Computed values

DFT (r2SCAN) gives interstitial Ni in Ti in P63/mmc a local magnetic moment on Ni of 0 μ_B, a V_rel of 13.7 Å^3 and a d_min(Ni-Ti) of 2.17 Å.
DFT (r2SCAN) gives nickel replacing carbon (Ni_C) in AlV2C in P63/mmc a local magnetic moment on Ni of 0 μ_B, a V_rel of 12.6 Å^3 and a d_min(Ni-V) of 2.09 Å.
DFT (r2SCAN) gives the Ni_Cu + N_i defect complex in Cu in Fm-3m (separated by 3.14 Å, 3 host atoms adjacent to both, 6 Cu around N, 108-site supercell) a local magnetic moment on Ni of 0.00 μ_B and a local magnetic moment on N of 0.00 μ_B.